Calculated properties

Calculations on a free-standing ZrO2 slab (parent phase: tetragonal P42/nmc, orientation: (001), cation layers: 6) (reference cell for hkl: 3.6 × 3.6 × 5.2 Å, O → NH substitutions per face: 1 per 26 Å²) with PBEsol on r²SCAN+rVV10 geometries (remark: not checked against measurements; the bare film is only metastable) yield an energy change from the bare film (per O replaced by NH, taking up NH3 and giving off H2O, negative if favorable) of 1.031 eV.
Calculations on gaseous AlMe2(SiCl3) (name: dimethyl(trichlorosilyl)aluminium) with G0W0@ωB97X-D3(BJ)//ωB97X-D3(BJ) (remark: not checked against measurements) yield a binding energy of occupied level 8 (counted from the highest, with levels of like energy grouped) of 14.2 eV, a binding energy of occupied level 9 (counted from the highest, with levels of like energy grouped) of 14.3 eV, a binding energy of occupied level 10 (counted from the highest, with levels of like energy grouped) of 14.4 eV, a binding energy of occupied level 11 (counted from the highest, with levels of like energy grouped) of 17.4 eV, a binding energy of occupied level 12 (counted from the highest, with levels of like energy grouped) of 22.3 eV and a binding energy of occupied level 13 (counted from the highest, with levels of like energy grouped) of 25.0 eV.
With harmonic transition-state theory on optB88-vdW//rev-vdW-DF2, we obtain for the surface reaction CH3* → CH2* + H* on aluminum-terminated D023-ZrAl3(110) (remark: the same calculation in rev-vdW-DF2 missed its lab check on barriers) a log10 of the forward rate constant in s⁻¹ (200 °C) of -0.9, a log10 of the forward rate constant in s⁻¹ (300 °C) of 1.3, a log10 of the forward rate constant in s⁻¹ (400 °C) of 2.9 and a log10 of the backward rate constant in s⁻¹ (300 °C, per site at unit coverages) of -0.1.
With r2SCAN, we obtain for a Ga atom (bonded to 4 O; 3.58 Å from the defect) at an O vacancy (charge +2; the missing O was bonded to 1 In, 1 Ga and 1 Zn; nearest metals In at 2.1 Å, Ga at 2.4 Å, Zn at 2.7 Å, Ga at 3.6 Å and Ga at 3.7 Å) in InGaZnO4 (amorphous, quench rate = 3 K/ps) (remark: not checked against measurements; a learned potential made the glass; includes a lasting rearrangement of the glass; without the cell's charged background, about 0.2 eV higher per unit of positive charge; with the core hole its sign may differ) an initial-state Ga 1s binding-energy shift (relative to its element's mean in the defect-free film) of 0.21 eV and an initial-state Ga 1s binding-energy shift (relative to the same atom without the defect) of 0.25 eV.
With r²SCAN+rVV10, we obtain for a freestanding (101)-oriented rutile GeO2 (P42/mnm) film 10 cation layers thick (adsorbate-free) (remark: this method missed its lab check) a change from the bulk in the spacing between cation layers 1 and 2 (counted from the surface, mean of both faces) of -0.3 %, a change from the bulk in the spacing between cation layers 2 and 3 (counted from the surface, mean of both faces) of 0.4 %, a change from the bulk in the spacing between cation layers 3 and 4 (counted from the surface, mean of both faces) of -0.1 %, a change from the bulk in the spacing between cation layers 4 and 5 (counted from the surface, mean of both faces) of 0.0 % and a change from the bulk in the spacing between cation layers 5 and 6 (counted from the surface, mean of both faces) of 0.0 %.
With r²SCAN-D4/SMD//B3LYP-D4, we obtain for Si–O bond cleavage in the low-k organosilicate cluster model Si(CH3)(OH)2–OSi(OH)3 by OH⁻ with N(CH3)4⁺ in aqueous solution (extra explicit H2O: 3, etchant: 1 mol/L, preassociated, mechanism: associative) (remark: this method missed its lab check) a Gibbs energy of the reactant complex relative to the separated reactants (25 °C) of -38.0 kJ/mol, a Gibbs energy of the first transition state relative to the separated reactants (Si-O forms, 25 °C) of 23.5 kJ/mol, a Gibbs energy of the intermediate relative to the separated reactants (adduct, 25 °C) of 11.6 kJ/mol, a Gibbs energy of the second transition state relative to the separated reactants (Si-O breaks, 25 °C) of 36.1 kJ/mol and a Gibbs energy of the product complex relative to the separated reactants (25 °C) of -26.8 kJ/mol.
With r²SCAN+rVV10//rev-vdW-DF2, we obtain for the reaction SiH3N(CH3)2* → N(CH3)2* + SiH3* on Si-terminated CoSi2(111) precovered with 6.3 CH2CHCH2 per nm² (1.12 nm² cell) (remark: the same calculation in rev-vdW-DF2 missed its lab check on clean surfaces' barriers; the surface itself rearranges; the barrier may be too high, as the path starts above the reactants' lowest state; the layer rearranges into a higher form than its reference, and a lower one may exist; the search may have missed a lower arrangement of the layer; the barrier may be too low, as DFT didn't follow the whole path; a lower path may have been missed) an activation barrier from the adsorbed reactant of 7.53 eV.
Calculations on an O atom (in a molecule with no bond to the surface; bonded to C and Si; accepting an H bond from O; one of 2 alike) of intact adsorbed Si(nPr)(OMe)3 on amorphous SiO2 with a surface OH density of 4.1 nm⁻² (surface coverage 0.69 nm⁻²) with HSE06 ΔSCF on r²SCAN+rVV10 geometries (remark: not checked against measurements; one small patch, and a learned potential made the glass; the surface is metastable, as it has a lower form) yield a core-level O 1s binding-energy shift (relative to O bonded to C and Si in gaseous Si(nPr)(OMe)3) of 0.32 eV.
With rev-vdW-DF2, we obtain for the reaction SiH2Cl2* → SiH2Cl* + Cl* on Si-terminated C54-TiSi2(111) precovered with 4.4 CH3CH(CH3)O per nm² (1.36 nm² cell) (remark: not checked against measurements; the surface itself rearranges; the layer rearranges into a lower form than its reference; an adsorbed state may be short-lived; the layer rearranges into a higher form than its reference, and a lower one may exist; the layer has a lower arrangement that the search missed; the search may have missed a lower arrangement of the layer) a reaction energy (each species adsorbed separately) of 0.53 eV.
Calculations on a surface Ir atom (bonded to 9 Ir, and to Co of the adsorbate; level with the adsorbate-free surface's top heavy atom) beside reacted Co(CO)3(NO) (split into C2CoNO3 (on Ir) and CO (on Ir)) on clean Ir(111) surface (surface coverage 0.98 nm⁻²) with r²SCAN+rVV10 (remark: other products may be lower) yield a shortest bond length Ir-Ir of 2.66 Å, a longest bond length Ir-Ir of 2.79 Å and a bond length Ir-Co (to the adsorbate) of 2.46 Å.
Calculations on Ag on Ge's site in diamond-cubic Ge in Fd-3m (in its lowest form at each charge) with DD-r²SCAN (remark: the spin is unsure) yield a relaxation volume (charge -1, Fermi level at the valence band top) of 5.4 Å³, a relaxation volume (charge -1, Fermi level at the conduction band bottom) of -2.3 Å³, a slope of the formation energy with tensile biaxial strain in the (001) plane (charge -1, Fermi level at the valence band top, minimum over orientations) of -161 meV/%, a slope of the formation energy with tensile biaxial strain in the (001) plane (charge -1, Fermi level at the valence band top, maximum over orientations) of 32 meV/%, a slope of the formation energy with tensile strain under uniaxial stress along [110] (charge -1, Fermi level at the valence band top, minimum over orientations) of -79 meV/% and a slope of the formation energy with tensile strain under uniaxial stress along [110] (charge -1, Fermi level at the valence band top, maximum over orientations) of 16 meV/%.
With harmonic transition-state theory on RPBE//rev-vdW-DF2, we obtain for the reaction Ni(CH2CHCH2)(Cp)* → Ni(cyclo[CCHCHCHCH])(CH2CHCH2)* + H* on Ni/Si-terminated NiSi(111) precovered with 4.3 I per nm² (1.16 nm² cell) (remark: the layer rearranges into a higher form than its reference, and a lower one may exist; the barrier may be too high, as the path starts above the reactants' lowest state; may be too fast, as any rise to the separated fragments isn't counted; the reactant is unbound in this method, so this means little) a log10 of the forward rate constant in s⁻¹ (200 °C) of 4.0, a log10 of the forward rate constant in s⁻¹ (300 °C) of 5.7 and a log10 of the forward rate constant in s⁻¹ (400 °C) of 6.9.
With binary-encounter-Bethe (BEB) theory on G0W0 levels//ωB97X-D3(BJ), we obtain for gaseous BHCl2 (name: dichloroborane) (remark: not checked against measurements) a total electron-impact ionization cross section at 15 eV of 0.872 Å², a total electron-impact ionization cross section at 20 eV of 3.02 Å², a total electron-impact ionization cross section at 30 eV of 6.01 Å², a total electron-impact ionization cross section at 50 eV of 8.35 Å², a total electron-impact ionization cross section at 70 eV of 8.74 Å² and a total electron-impact ionization cross section at 100 eV of 8.37 Å².
Calculations on nitrogen at the oxygen position (NO) in Cu2O in Pn-3m (M_tot = 1 μ_B at q = 0, M_tot = 0 μ_B at q = -1) with r²SCAN + one-dimensional multiphonon theory with HSE06 coupling (remark: other routes probably dominate; such values missed their lab check badly, and real capture can be far faster) yield a direct multiphonon capture cross-section at 300 K (electron capture at charge 0) of 1.1e-22 cm².
Calculations on Br2 adsorbed on the clean m-HfO2(-111) surface (coverage 0.76 per nm², reacted: split into Br (on Hf) and Br (on O), 1 Br-Br bond opened) with RPBE-D3//r²SCAN+rVV10 (remark: not checked against measurements; other products may be lower) yield a reactive adsorption energy from the gas (negative if exothermic) of -0.71 eV.
Calculations on the reaction Rh(MeCp)(chd)* + O* → Rh(chd)* + cyclo[C(CH3)(O)CHCHCHCH]* on Rh(100) (chd: 1,3-cyclohexadiene) with r²SCAN+rVV10//rev-vdW-DF2 (remark: the same calculation in rev-vdW-DF2 missed its lab check; an adsorbed state has a lower form, perhaps behind a barrier; the path may rise further; only an estimate, as no saddle converged) yield an activation barrier from the separately adsorbed reactants of 0.45 eV.
Calculations on the gas-phase reaction Sn(CH3)4 + CH3CH2OH → Sn(CH3CH2O)(CH3)3 + CH4 with transition-state theory with Eckart tunneling on r²SCAN-D4//ωB97X-D3(BJ) (remark: the same calculation in ωB97M-V missed its lab check on rates) yield a log10 of the rate constant in cm³ molecule⁻¹ s⁻¹ (100 °C, high-pressure limit) of -29.7, a log10 of the rate constant in cm³ molecule⁻¹ s⁻¹ (200 °C, high-pressure limit) of -26.5, a log10 of the rate constant in cm³ molecule⁻¹ s⁻¹ (300 °C, high-pressure limit) of -24.3 and a log10 of the rate constant in cm³ molecule⁻¹ s⁻¹ (400 °C, high-pressure limit) of -22.7.
With HSE06-D3(BJ)//r²SCAN+rVV10 with a ωB97M-V cluster correction, we obtain for the reaction BH3(g) → BH2* + H* (dissociative adsorption) at the two atoms of one dimer (bare Si and bare Si) on otherwise Br-covered Si(001) with a (2×1) reconstruction (surface supercell of 2.36 nm²) (remark: r2SCAN+rVV10 missed its lab check on barriers; a higher saddle may lie on the way; the saddle covers only a later part of the step; the saddle covers only part of the step) a reverse barrier of 0.10 eV.
Calculations on Ru thermal ALD on Ru(10-15) with Ru(TMM)(CO)3 as precursor and O2 then H2 as co-reactants (doses: 10 Pa for 2 s then 100 Pa for 10 s then 100 Pa for 10 s, with 5 s purges, tmm: trimethylenemethane) with a mean-field microkinetic model on optB88-vdW//rev-vdW-DF2 (worse than guessing on published processes) (remark: this model missed its lab check; every site acts as a step edge in the model; the precursor already loosens a ligand as it lands; the model has no sink for the precursor's carbon, so any that stays limits growth; no growth of Ru; that may be false, as this functional puts deposition too far uphill) yield a net Ru growth per cycle (100 °C) of 0.0053 atoms/nm².
With r²SCAN on HSE06 geometries, we obtain for molybdenum at the tin position (MoSn) in cassiterite (SnO2) (charge +1, spin 1/2, about D2h symmetry, nucleus: Sn with 6 O at 2.06 to 2.11 Å, 3.73 Å from the atom with the most spin, mean of 4 alike) a net spin on the atom (in its Voronoi cell) of 0.004 electrons.
With HSE06, we obtain for sulfur at the oxygen position paired with lithium at the zinc position (SO–LiZn) in B4 ZnO (charge 0, spin 1/2, about Cs symmetry, nucleus: O with 4 Zn at 1.95 to 1.99 Å, 3.34 Å from the atom with the most spin, mean of 2 alike) (remark: this charge is never the stable one) a net p spin on the atom (in its PAW sphere) of 0.034 electrons.
With PBE0-D3(BJ) on r²SCAN+rVV10 geometries, we obtain for the reaction Ge-Se + H2S → Ge-SH + H-Se of one molecule with one Ge-Se bond in amorphous-phase GeSe2 (single reaction site picked for a low TS: breaking bond 2.4 Å, first shell of attacked Ge 4 Se, first shell of leaving Se 2 Ge, angle at leaving atom 81°) (remark: a learned potential made the glass) a computed gap of the cell at Γ (before the molecule comes) of 2.25 eV, a computed gap of the cell at Γ (with the molecule beside it, before it reacts) of 2.25 eV, a computed gap of the cell at Γ (at the transition state) of 2.25 eV and a computed gap of the cell at Γ (in the product) of 2.29 eV.
Calculations on the reaction Cl* + H* → HCl(g) (recombinative desorption) at the two atoms of one dimer (Ga-Cl and As-H) on otherwise clean GaAs(001) with the c(4×4)α reconstruction (for the centre dimer of a block in a cell of 1.28 nm²) with RPBE//r²SCAN+rVV10 (remark: r2SCAN+rVV10 missed its lab check on barriers) yield an activation barrier of 1.03 eV, a reverse barrier (from the adsorbed products) of 0.38 eV and an overall barrier (largest rise from any state to a later one, desorption included) of 1.03 eV.
Calculations on an O atom (bonded to 2 Ga and 1 Zn; 2.82 Å from the defect) at interstitial H (charge -1; as H on metal; nearest metals Ga at 1.6 Å, Zn at 1.8 Å, Ga at 2.9 Å, Ga at 3.2 Å and Zn at 3.2 Å) in amorphous oxide of Ga and Zn in the atomic ratio 2:1 with HSE06 on r²SCAN geometries (remark: such values missed their lab check; a learned potential made the glass; usually not the lowest form at this charge) yield a quadrupole coupling C_Q of ¹⁷O of 5.28 MHz.
With r²SCAN on HSE06 geometries, we obtain for hydrogen at an interstitial site paired with aluminum at the yttrium position (H_i–Al_Y) in cubic Y2O3 in Ia-3 (charge +2, spin 1/2, on the Y site with 6 O at a mean 2.28 Å, about C1 symmetry, nucleus: O with 4 Y at 2.23 to 2.38 Å, 2.75 Å from the atom with the most spin) (remark: in a test radical the isotropic part was over 25% off the all-electron value) an isotropic ¹⁷O hyperfine coupling a of -19.5 MHz and an axial ¹⁷O hyperfine coupling b (A∥ = a + 2b) of -17.0 MHz.
With ωB97X-D3(BJ), we obtain for the gas-phase abstraction Ru(CH3)Cp(CO)2 + O → Ru(CH2)Cp(CO)2 + OH a Hirshfeld charge on the Ru in the first product of 0.33 e, a O-H distance (new bond in the second product) of 0.98 Å, a O-H Mayer bond order (new bond in the second product) of 0.99 and a Hirshfeld charge on the O in the second product of -0.17 e.
With r2SCAN, we obtain for a Ga atom (bonded to 4 O; 3.46 Å from the defect) at interstitial H (charge -1; as H on metal; nearest metals Zn at 1.6 Å, Zn at 1.7 Å, Ga at 2.7 Å, Zn at 3.0 Å and Ga at 3.5 Å) in amorphous oxide of Ga and Zn in the atomic ratio 1:2 (remark: not checked against measurements; a learned potential made the glass; usually not the lowest form at this charge; includes a lasting rearrangement of the glass; without the cell's charged background, about 0.2 eV higher per unit of positive charge; with the core hole its sign may differ) an initial-state Ga 1s binding-energy shift (relative to its element's mean in the defect-free film) of -0.08 eV and an initial-state Ga 1s binding-energy shift (relative to the same atom without the defect) of -0.12 eV.
Calculations on a Ga atom (bonded to 4 O; 3.57 Å from the defect) at an O vacancy (charge 0; the missing O was bonded to 3 Ga; nearest metals Ga at 1.5 Å, Ga at 1.6 Å, Ga at 2.2 Å, Ga at 3.1 Å and Zn at 3.5 Å) in amorphous Ga-Zn oxide (Ga:Zn = 5:1) with HSE06 on r²SCAN geometries (remark: such values missed their lab check; a learned potential made the glass) yield a quadrupole coupling C_Q of ⁷¹Ga of -17.0 MHz.
With HISS, we obtain for germanium at the hafnium position (GeHf) in hafnon (HfSiO4) (M_tot = 0 μ_B at q = 0, M_tot = 1 μ_B at q = -1) (remark: one charge is never the lowest (negative U); such values missed their lab check) a relaxation energy (charge 0, from the geometry of charge -1) of 1.69 eV, a Huang Rhys factor (charge 0, from the geometry of charge -1) of 44, an effective phonon energy (charge 0, along the 0/-1 configuration coordinate) of 34 meV, a relaxation energy (charge -1, from the geometry of charge 0) of 2.01 eV, a Huang Rhys factor (charge -1, from the geometry of charge 0) of 56 and an effective phonon energy (charge -1, along the 0/-1 configuration coordinate) of 33 meV.
Calculations on F on O's site next to Li on Ga's site in beta-Ga2O3 in C2/m (charge 0, spin 1/2, on the Ga site with 4 O at a mean 1.84 Å and the O site with 3 Ga at a mean 1.91 Å, about C1 symmetry, nucleus: O with 3 Ga at 1.85 to 1.99 Å, 2.54 Å from the atom with the most spin) with HSE06 yield a principal ¹⁷O hyperfine value (smallest in size) of -8.21 MHz, a principal ¹⁷O hyperfine value (middle in size) of -8.28 MHz, a principal ¹⁷O hyperfine value (largest in size) of -70.2 MHz and a core-polarization part of the isotropic ¹⁷O hyperfine coupling of 17.4 MHz.
With PBEsol on HSE06 geometries, we obtain for Os on Al's site in α-Al2O3 in R-3c (charge +3, spin 1, about C1 symmetry, nucleus: O with 1 Os at 1.90 Å and 3 Al at 1.91 to 2.10 Å, 1.9 Å from the atom with the most spin) an isotropic ¹⁷O hyperfine coupling a of -2.62 MHz, an axial ¹⁷O hyperfine coupling b (A∥ = a + 2b) of 7.54 MHz, a quadrupole coupling eQVzz/h of ¹⁷O of -3.19 MHz and a net spin on the atom (in its Voronoi cell) of 0.191 electrons.
Calculations on technetium at the magnesium position (TcMg) in B1 MgO (charge 0, spin 1/2, about D4h symmetry, nucleus: Mg with 6 O at 2.09 to 2.12 Å, 2.99 Å from the atom with the most spin, mean of 4 alike) with HSE06 (remark: the isotropic part lacks core polarization) yield an isotropic ²⁵Mg hyperfine coupling a of -0.20 MHz and an axial ²⁵Mg hyperfine coupling b (A∥ = a + 2b) of -0.15 MHz.